DFT results

WGeSi(110) surface (space group I4mm), 9.2 Å thick by rev-vdW-DF2 → density of states within about 0.2 eV of the Fermi energy 0.558 states/eV per atom
SiO2, (110) surface slab, approximately 12 Å thick, with Se on the outermost O sites by DFT-PBE (remark: doubtful) → density of states within about 0.2 eV of the Fermi energy 0.091 states/eV per atom
bcc Sr(311) surface, 9.4 Å thick by AM05 → density of states within about 0.2 eV of the Fermi energy 0.832 states/eV per atom
CoAgSn2 (space group Pmn21) by DFT-r2SCAN → density of states within about 0.2 eV of the Fermi energy 0.391 states/eV per atom
NiMn(10-10) surface (space group R-3m), 4.9 Å thick by DFT-r2SCAN (remark: doubtful) → density of states within about 0.2 eV of the Fermi energy 1.662 states/eV per atom
ZrAlC2 (space group P4/mmm) by DFT-PBE → density of states within about 0.2 eV of the Fermi energy 0.600 states/eV per atom, average Fermi velocity 4.499 10⁵ m/s
MnFeO2 (space group I41/amd) by LDA (VWN) → density of states within about 0.2 eV of the Fermi energy 0.790 states/eV per atom, spin polarization around the Fermi energy -39.15 %, largest local spin magnetic moment μ_spin 4.051 Bohr magnetons
TiO2, (110) surface slab, approximately 10 Å thick, with S on the outermost O sites by DFT-PBE (remark: doubtful) → density of states within about 0.2 eV of the Fermi energy 0.170 states/eV per atom, spin polarization around the Fermi energy 31.08 %